| crystal | symmetry | case | theory | remark | result |
|---|---|---|---|---|---|
| reaction Ni(EtCp)2(g) + 5 chd(g) → Ni(s) + 2 EtCpH(g) + 5 C6H6(g) + 4 H2(g) | - | EtCpH: 1-ethylcyclopentadiene, chd: 1,3-cyclohexadiene | ωB97M-V with measured sublimation enthalpies | this method missed its lab check | enthalpy of reaction at 298 K -1.97 eV |
| OH adsorbed on Rh(100) | - | - | rev-vdW-DF2 | this method missed its lab check | energy of formation from H$_2$O(g) and H$_2$(g) -0.31 eV |
| a single B adatom on Mo(100) | - | - | RPBE | the same calculation in r2SCAN+rVV10 missed its lab check on barriers | minimum activation energy for surface diffusion by hopping 1.715 eV |
| an Al vacancy near the interface of Al2O3 on Al0.25Ga0.75N(0001) | - | 4.1 Å into the Al0.25Ga0.75N from interface 2, the N face, (000-1), of Al0.25Ga0.75N against Al2O3, at a site bonded to 4 N | TASK | one site in one model; a broken-symmetry spin state; the same calculation in HSE06 missed its lab check | effective correlation energy U_eff at charge state 0 0.76 eV |
| gaseous Pd(OH)(hfac) | - | name: (hexafluoroacetylacetonato)(hydroxo)palladium | ωB97M-V//ωB97X-D3(BJ) | - | energy change of the cation on relaxation from the neutral geometry -0.19 eV; E(anion//anion) − E(anion//neutral) -0.60 eV |
| antipolar Pbca-HfO$_2$ with 3.12% of the host cations replaced by scandium and 3.12% by phosphorus | - | fully relaxed, single Hf$_{30}$ScPO$_{64}$ SQS | DFT-PBEsol | not checked against measurements | smallest of the three pseudocubic lattice parameters 4.988 Å; median of the three pseudocubic lattice parameters 5.061 Å; longest pseudocubic lattice constant 5.227 Å |
| BPSG with an atomic ratio B:P:Si = 3:2:14 (modeled as Si$_{28}$B$_6$P$_4$O$_{75}$) | - | reaction P=O + H2 → P(H)-OH of one molecule with one P=O bond, at one 1.45 Å bond picked as typical, with the attacked P bonded to O at 1.45, O at 1.57, O at 1.57 and O at 1.58 Å, and the double bond's O to 1 P, in the product | r2SCAN+rVV10 | the glass is a bond-switching model | attacked-P Bader charge 3.58 e; QTAIM charge of the double-bond oxygen atom -1.40 e; AIM charge on the attacking hydrogen atom from the reactant molecule -0.52 e; partial charge (Bader) on the transferred H 0.66 e |
| monoclinic HfO$_2$(001) film with Ti$_3$AlC(001) top and bottom electrodes | - | Al atom (bonded to 1 O at 1.86 Å and 7 Ti at 2.79 to 3.07 Å; bonded to the added O; in the electrode's outer plane) at interstitial O (1.9 Å into the monoclinic HfO2(001) from the electrode's outer plane) in a stack | LAK ΔSCF on r2SCAN geometries | atoms' shifts narrowly missed their lab check; one small model of the interface; the stack's own moments are left out; the frozen core made Al's shifts 12% off in test molecules | Al 2p BE shift vs. the mean BE inside the defect-free electrode 0.77 eV |
| aqueous-phase reaction of HF plus H$_3$O⁺ with the hafnium silicate model cluster HfF$_3$–OSi(OH)$_3$ that breaks the Hf–O bond | - | 3 additional explicit water molecules, 1 M preassociated etchant, incoming ligand binds to the metal first | PBE0-D3(BJ)/SMD//B3LYP-D4 | this method missed its lab check; includes the metal's uptake of water; the metal may hold too few waters; forms with a further bridge, which can be much lower, were left out | Gibbs free energy of the reactant complex relative to the separated reactants at 25 °C -50.9 kJ mol⁻¹; free energy of TS1 (Hf–F formation with H transfer) relative to the isolated reactants at 25 °C -3.4 kJ mol⁻¹; ΔG of the intermediate vs. separated reactants (bond intact, new ligand other than H2O on the metal, 25 °C) -60.6 kJ mol⁻¹; G(TS2) − G(separated reactants) for the Hf–O bond-breaking step at 25 °C -41.2 kJ mol⁻¹; free energy of the product complex with respect to the isolated reactants at 25 °C -68.8 kJ mol⁻¹ |
| a single Ta adatom on Cu(110) under 1.5% of biaxial compression | - | - | RPBE | the same calculation in r2SCAN+rVV10 missed its lab check on metal adatoms; the adatom is metastable, as it's lower once it enters or rearranges the surface; the adatom is partly embedded, or the surface buckles under it | energy change on adsorbing an isolated atom on the surface (negative if bound) -4.678 eV |
| 3C-SiC | F-43m | Ag on Si's site, 3C polytype, charge -2, spin 1/2, about C3v symmetry, nucleus: Si with 4 C at 1.84 to 1.91 Å, 1.84 Å from the atom with the most spin, mean of 3 alike | hybrid DFT (HSE06) | - | Voronoi spin population of the atom 0.008 electrons; integrated s spin density inside the atomic PAW sphere -0.003 electrons; p contribution to the site's PAW-sphere spin magnetisation -0.006 electrons; d-orbital spin population in the atom's PAW sphere 0.009 electrons |
| amorphous indium gallium zinc oxide with an atomic ratio of In:Ga:Zn = 3:1:2 | - | In atom (bonded to 6 O and 1 H; to 6 O without the defect; 2.07 Å from the defect) at an O vacancy holding two H (charge 0; as two H on metals; the missing O was bonded to 1 In and 2 Zn; nearest metals Zn at 2.0 Å, In at 2.0 Å, Zn at 2.3 Å, In at 3.2 Å and Ga at 3.5 Å) | HSE06 on r2SCAN geometries | such values missed their lab check, which had only other elements; a learned potential made the glass | ¹¹⁵In quadrupole coupling C_Q (eQV_zz/h) -294 MHz |
| reaction Al(Me-amd)(CH3)2* → Al(Me-amd)(CH3)* + CH3* on Al/Cu-terminated θ-CuAl2(101) | - | Me-amd: N,N'-dimethylacetamidinate | rev-vdW-DF2 | this method puts whole depositions too far uphill | Δ$_r$E for separately adsorbed species -0.17 eV |
| amorphous gallium zinc oxide with an atomic Ga:Zn ratio of 1:5 | - | O atom (bonded to 2 Ga and 1 Zn; 3.19 Å from the defect) at an O vacancy (charge +2; the missing O was bonded to 2 Ga and 1 Zn; nearest metals Ga at 2.1 Å, Zn at 2.6 Å, Zn at 3.0 Å, Ga at 3.3 Å and Zn at 3.4 Å) | DFT (r2SCAN) | not checked against measurements; a learned potential made the glass; without the cell's charged background, about 0.2 eV higher per unit of positive charge; with the core hole its sign may differ | ΔE$_B$(O 1s, initial state) with respect to the pristine-film O average 0.26 eV; initial-state contribution to the O 1s binding energy shift, referenced to the same atom with no defect present 0.13 eV |
| amorphous indium gallium zinc oxide with an atomic ratio of In:Ga:Zn = 5:1:6 | - | O atom (bonded to 1 In, 1 Ga and 1 Zn; 2.82 Å from the defect) at an O vacancy holding one H (charge +1; as H on metal; the missing O was bonded to 4 Zn; nearest metals Zn at 1.9 Å, Zn at 1.9 Å, Zn at 1.9 Å, Zn at 2.2 Å and Ga at 3.4 Å) | DFT (r2SCAN) | not checked against measurements; a learned potential made the glass; without the cell's charged background, about 0.2 eV higher per unit of positive charge; with the core hole its sign may differ | ΔE$_B$(O 1s, initial state) with respect to the pristine-film O average 0.62 eV; initial-state contribution to the O 1s binding energy shift, referenced to the same atom with no defect present 0.18 eV |
| WSi$_2$ | I4/mmm | freestanding 1.14 nm (110) film, 5-atomic-layer slab, ordered F adsorption on the top side at a coverage of 5.6 × 10¹⁴ atoms/cm², conduction along [1$\bar{1}$0] at 300 K | PBEsol on rescaled r2SCAN geometries | not checked against measurements; functionals differ widely on its moments | ballistic conductance per unit width for a Fermi level shift of -0.2 eV 4.99 G₀/nm; ballistic conductance per unit width for a Fermi level shift of -0.1 eV 6.27 G₀/nm; ballistic conductance per unit width for a Fermi level shift of +0.1 eV 5.71 G₀/nm; ballistic conductance per unit width for a Fermi level shift of +0.2 eV 6.16 G₀/nm |